DFT results

Crystal	Space group	System	Functional	Result
MgZrCu2Sn2	P-4m2, no. 115	(0 0 1)-oriented surface	PET-MAD, on a structure that it relaxed and DFT didn't	adsorption energy of H by a learned potential, which relaxed the structure -0.85 eV
VCr3B4	Cm, no. 8	(1 1 0)-oriented surface	learned potential, on a structure that it relaxed and DFT didn't	adsorption energy of H by a learned potential, which relaxed the structure -0.60 eV; adsorption energy of OH by a learned potential, which relaxed the structure -0.72 eV; adsorption energy of H less that of OH by a learned potential, which relaxed the structure 0.11 eV
Ni5Zn3Ge2	R-3m, no. 166	(11-20)-oriented surface	PET-MAD, on a structure that it relaxed and DFT didn't	adsorption energy of H by a learned potential, which relaxed the structure -0.57 eV; adsorption energy of CH3 by a learned potential, which relaxed the structure 0.70 eV; adsorption energy of H less that of CH3 by a learned potential, which relaxed the structure -1.26 eV
MgPtP	Pnma, no. 62	(2 1 0)-oriented surface	PET-MAD, on a structure that it relaxed and DFT didn't	adsorption energy of H by a learned potential, which relaxed the structure -0.33 eV; adsorption energy of OH by a learned potential, which relaxed the structure -0.89 eV; adsorption energy of H less that of OH by a learned potential, which relaxed the structure 0.56 eV
NiAs-type PtPb	-	(10-10)-oriented surface	PET-MAD, on a structure that it relaxed and DFT didn't	adsorption energy of H by a learned potential, which relaxed the structure -0.49 eV; adsorption energy of CO by a learned potential, which relaxed the structure -1.27 eV; adsorption energy of H less that of CO by a learned potential, which relaxed the structure 0.78 eV
NiAs-type NiBi	P63/mmc, no. 194	(21-30)-oriented surface	PET-MAD, on a structure that it relaxed and DFT didn't	adsorption energy of H by a learned potential, which relaxed the structure -0.55 eV; adsorption energy of CH3 by a learned potential, which relaxed the structure 0.34 eV; adsorption energy of H less that of CH3 by a learned potential, which relaxed the structure -0.90 eV
PrPt5	P6/mmm, no. 191	(10-10)-oriented surface	learned potential, on a structure that it relaxed and DFT didn't	adsorption energy of H by a learned potential, which relaxed the structure -0.95 eV; adsorption energy of CH3 by a learned potential, which relaxed the structure -0.19 eV; adsorption energy of H less that of CH3 by a learned potential, which relaxed the structure -0.76 eV
ZrIn2	I41/amd, no. 141	(1 1 6)-oriented surface	learned potential, on a structure that it relaxed and DFT didn't	adsorption energy of H by a learned potential, which relaxed the structure -0.61 eV; adsorption energy of N by a learned potential, which relaxed the structure -1.42 eV; adsorption energy of H less that of N by a learned potential, which relaxed the structure 0.81 eV
D022-TiGa3	-	(1 1 2)-oriented surface	learned potential, on a structure that it relaxed and DFT didn't	adsorption energy of H by a learned potential, which relaxed the structure -0.13 eV; adsorption energy of O by a learned potential, which relaxed the structure -0.79 eV; adsorption energy of H less that of O by a learned potential, which relaxed the structure 0.67 eV
HfAs2	Pnma, no. 62	(2 1 0)-oriented surface	PET-MAD, on a structure that it relaxed and DFT didn't	adsorption energy of H by a learned potential, which relaxed the structure 0.01 eV
Pt3B	C2/m, no. 12	(1 3 -1)-oriented surface	PET-MAD, on a structure that it relaxed and DFT didn't	adsorption energy of H by a learned potential, which relaxed the structure -0.50 eV; adsorption energy of S by a learned potential, which relaxed the structure -1.23 eV; adsorption energy of H less that of S by a learned potential, which relaxed the structure 0.73 eV
IrIn2	Fddd	(011) surface	PET-MAD, on a structure that it relaxed and DFT didn't	adsorption energy of H by a learned potential, which relaxed the structure -0.93 eV; adsorption energy of CO by a learned potential, which relaxed the structure -2.39 eV; adsorption energy of H less that of CO by a learned potential, which relaxed the structure 1.46 eV
NdNiSb	P4/nmm	(001) surface	learned potential, on a structure that it relaxed and DFT didn't	adsorption energy of H by a learned potential, which relaxed the structure 0.27 eV; adsorption energy of CH3 by a learned potential, which relaxed the structure 0.94 eV; adsorption energy of H less that of CH3 by a learned potential, which relaxed the structure -0.67 eV
VFeAs2	Pmn21, no. 31	(0 1 1)-oriented surface	PET-MAD, on a structure that it relaxed and DFT didn't	adsorption energy of H by a learned potential, which relaxed the structure -0.66 eV; adsorption energy of S by a learned potential, which relaxed the structure -2.03 eV; adsorption energy of H less that of S by a learned potential, which relaxed the structure 1.37 eV
RhTe	R-3m, no. 166	(0001)-oriented surface	PET-MAD, on a structure that it relaxed and DFT didn't	adsorption energy of H by a learned potential, which relaxed the structure 0.32 eV; adsorption energy of CO by a learned potential, which relaxed the structure -0.04 eV; adsorption energy of H less that of CO by a learned potential, which relaxed the structure 0.36 eV
NbRhSb	Pnma, no. 62	(1 0 0)-oriented surface	PET-MAD, on a structure that it relaxed and DFT didn't	adsorption energy of H by a learned potential, which relaxed the structure -0.10 eV; adsorption energy of CO by a learned potential, which relaxed the structure -1.49 eV; adsorption energy of H less that of CO by a learned potential, which relaxed the structure 1.40 eV
Heusler Co2FeGe	Fm-3m	(110) surface	learned potential, on a structure that it relaxed and DFT didn't	adsorption energy of H by a learned potential, which relaxed the structure -0.70 eV; adsorption energy of N by a learned potential, which relaxed the structure -0.36 eV; adsorption energy of H less that of N by a learned potential, which relaxed the structure -0.35 eV
Os2Ir2Pt	R-3m	(0001) surface	PET-MAD, on a structure that it relaxed and DFT didn't	adsorption energy of H by a learned potential, which relaxed the structure -0.61 eV; adsorption energy of N by a learned potential, which relaxed the structure -1.15 eV; adsorption energy of H less that of N by a learned potential, which relaxed the structure 0.53 eV